Computed values

vdW-DF-cx predicts that the (010) surface of monoclinic Co1 Fe1 Pt2 in Cm (8.0 Å thick) has a DOS within ~0.2 eV of EF of 1.020 states/eV per atom, a spin polarisation near the Fermi level of -61.11 % and a largest atomic spin magnetic moment of 3.164 μB.

PET-MAD-S 1.6 (machine-learned potential) gives the neutral Ga vacancy in orthorhombic Ag1 Cu2 Ga1 S4 in Pmn2_1 (32-atom host supercell, chemical potentials taken from the elemental phases) a defect formation enthalpy ΔHf of 3.71 eV.

DFT-HSE06 predicts that the (11-20) surface of trigonal Fe1 O6 Ru1 Sr1 in P312 (10.1 Å thick) has an electron affinity χ of 5.23 eV.

DFT-HSE06 gives the (110) surface of hollandite-type manganese dioxide (13.7 Å thick) (remark: not the ground state) a total magnetic moment per atom of 1.00 μB per atom.

DFT-HSE06 predicts that Sr substituting for Ba in Ba2H3I in P-3m1 (25% Sr) has a calculated maximum bandgap in the neighbourhood of the Fermi energy of 3.024 eV and a calculated energy gap between occupied and unoccupied states of 3.024 eV.

DFT-HSE06 gives a thin (010)-oriented layer of Ga1 In2 Mg3 (thickness ≈ 14 Å, indexed as {110} in the underlying tetragonal cell) a work function φ of 3.86 eV.

DFT (LDA) gives Se substituting for Cl (site 2 of 2) in NiCl2 in P63mc (1 in 16) (remark: doubtful: it includes the strain energy of another functional's geometry) a substitution energy E_sub of 1.59 eV.

r²SCAN+SOC predicts that the (110) surface of tetragonal Ag1 Cu1 La2 in P4/mmm (7.9 Å thick) has a work function φ of 2.95 eV.

DFT-PBEsol gives the (010) surface of orthorhombic Mg2SiO4 (magnesium orthosilicate) in Fddd (11.6 Å thick) a calculated smallest valence-to-conduction band gap at the same k-point of 3.694 eV. Experimentally, bulk Mg2SiO4 (forsterite, Pnma) has an optical gap of 7.5 eV (single crystal, onset of absorption, possibly excitonic, band gap may be higher, optical transmission).

DFT-PBEsol predicts that monoclinic C1 Pb1 Ti2 in C2/m has a DOS within ~0.4 eV of EF of 0.606 states/eV per atom, a Hill shear modulus of 60.71 GPa, an E_VRH of 157.0 GPa, a ν (Hill average) of 0.293, a polycrystalline longitudinal sound velocity of 4.934 km/s and a polycrystalline transverse sound velocity of 2.671 km/s.

SG4 predicts that Sn substituting for V in V2NAs in P63/mmc (1 in 16) has a DOS within ~0.4 eV of EF of 0.752 states/eV per atom.

DFT-HSE06 predicts that monoclinic Cr21 Nb2 V1 in C2/m (remark: doubtful: the reference from which the result counts may be unsound) has a formation energy from the elements of 0.94 eV per atom.

DFT (LDA) predicts that the (110) surface of orthorhombic Co2 Sn1 Zr2 in Cmmm (3.7 Å thick) has a calculated band gap Eg of 0.00 eV.

SCAN+rVV10 gives the neutral Pt vacancy (site 2 of 4) in tetragonal Au1 Pd2 Pt9 in P4/mmm (24-atom host supercell, chemical potentials taken from the elemental phases) (remark: doubtful: it includes the strain energy of another functional's geometry) a defect formation enthalpy ΔHf of 1.04 eV.

rVV10 gives a neutral Ga vacancy (site 4 of 4) in Ga4Al4TeSe7 in P3m1 (48-atom cell, from the pure elements) a defect formation enthalpy ΔHf of 1.28 eV.

DFT-PBEsol predicts that the neutral S vacancy (site 3 of 4) in monoclinic S5 Se3 Sn2 Ti2 in Cm (calculated in a cell of 24 atoms) has a DOS within ~0.4 eV of EF of 0.295 states/eV per atom.

DFT-PBEsol gives substitutional Sn on the Co site in CsCl-type cobalt monosilicide (1/16 substitution) (remark: doubtful: the cells may differ in a second way, such as a distortion that only some of them made, so their differences needn't come from the stated change) a substitution energy E_sub of 1.41 eV.

DFT-PBEsol predicts that the (11-20) surface of rhombohedral Au1 Ba2 P1 in R-3m (9.3 Å thick) has an ionisation energy of 3.23 eV.

BLYP predicts that the (101) surface of tetragonal Al3 Co2 Cu1 in P4/mmm (13.4 Å thick) has a work function φ of 3.85 eV.

DFT-HSE06 gives a thin (110)-oriented layer of Cu4 Mn1 Pd4 (approximately 11 Å thick, indexed in the ordered unit cell, with Zn on the outermost Cu sites) a calculated band gap Eg of 0.00 eV.

LAK predicts that substitutional As on the O site (site 3 of 4) in mullite-type Bi2Al4O9 (1/18 substitution) has a calculated maximum bandgap in the neighbourhood of the Fermi energy of 1.166 eV and a calculated energy gap between occupied and unoccupied states of 1.166 eV.

DFT-r2SCAN gives hexagonal Ag12 Al5 Ga1 in P-62m a formation energy from the elements of -0.05 eV per atom.

DFT-r2SCAN predicts that monoclinic Al8 Au2 Pd1 Y4 Zn1 in Cm has an avg. distance from Pd to its 9 NNs of 2.765 Å and an avg. distance from Zn to its 9 NNs of 2.822 Å.

WC predicts that the (11-20) surface of hexagonal Co4 Ni1 Pd1 in P-6m2 (6.3 Å thick) has a DOS within ~0.2 eV of EF of 1.127 states/eV per atom, a spin polarisation near the Fermi level of -73.35 % and a largest atomic spin magnetic moment of 1.961 μB.